DFT results

SrFeSbO5 (No. 15); r²SCAN+U; net magnetization 0.0 μ_B/atom